Simulation summary

| formula | case | theory | work function of the adsorbate-covered surface [eV] |
|---|---|---|---|
| adsorbate-free Ru (0001) facet | adsorbed atomic H, coverage 0.99 per nm² | r2SCAN on r2SCAN+rVV10 geometries | 5.05 |